{"compound": "Li2CdTiO4", "space_group": "I-4m2", "method": "HSE06", "theoretical minimum direct band gap [eV]": 3.61}